Compound, Case, Theory, Smallest distance between an phosphorus atom and any iridium atom [Å], Bader charge of the P solute [e], Normal expansion relative to the clean grain boundary [Å]
fcc Ir Σ9 (221)[11̄0] symmetrical tilt grain boundary containing P, "interstitial solute, N/A = 1.13 nm⁻²", r2SCAN meta-GGA, 2.21, 0.34, 0.11